formula, space group, theory, result
Ir₃ZrB₂, P6/mmm, r2SCAN, V/N 12.9 Å^3/atom
NbCa₂N₃, Cmce, r2SCAN, EFG V_zz (Nb) -11.6 ×10²¹ V/m²; Nb quadrupolar asymmetry parameter η_Q 0.61; Nb quadrupolar coupling constant C_Q (absolute value) 89.6 MHz; highest-frequency Nb NQR line 14.5 MHz
LaNiBC, P4/nmm, r2SCAN, shear modulus of elasticity 65.6 GPa; tensile modulus 170 GPa; Poisson coefficient 0.30; mass density 6.60 g/cm3; hydrostatic bulk modulus 141 GPa; universal anisotropy factor A_U 0.27
Ti₂SiSb₃, P-4m2, r2SCAN, ε_2^inter(3 eV) 23; ε_2^inter(5 eV) 14
Ru₃MoY₂, R-3m, r2SCAN, magnetic polarization J 0.082 T; DOS spin polarization at E_F -8 %
AlNbRu₂, Fm-3m, r2SCAN, "colour parameter L* 79; CIELAB red-green coordinate a* -1; CIELAB b* (+ yellow, − blue) -3; chroma (C*_ab) 3"
InPt₃Sc₂, P-3m1, r2SCAN, reflectivity (450 nm) 28 %; reflectivity (550 nm) 48 %; reflectivity (633 nm) 67 %; reflectivity (650 nm) 70 %
ZnNi₄Y₂Si₃, P-4m2, r2SCAN, real permittivity ε′ at 633 nm -2.8; Im(ε) at 633 nm 14
Na₂SbO₆H₅, P-1, r2SCAN, average Bader charge of Na 0.89 e; average Bader charge of Sb 3.07 e; average Bader charge of O -1.33 e; average Bader charge of H 0.62 e
Ga₃Ta₄Ti₂C₃, C2/c, r2SCAN, minimum titanium–carbon bond distance d_min 2.14 Å; minimum tantalum–carbon bond distance d_min 2.15 Å; minimum titanium–gallium bond distance d_min 2.78 Å
CaMg9Zn3, C2/m, r2SCAN, number of electrons outside the atoms per formula unit 0.39
WTh₃N₆, Cmc2₁, r2SCAN, average Bader charge of Th 2.51 e; average Bader charge of W 2.35 e; average Bader charge of N -1.65 e